Calculations on CsKZnH4 (Cmcm) with DFT (r2SCAN) yield an average QTAIM charge of Cs of 0.80 e, an average QTAIM charge of K of 0.84 e, an average QTAIM charge of Zn of 0.56 e and an average QTAIM charge of H of -0.55 e.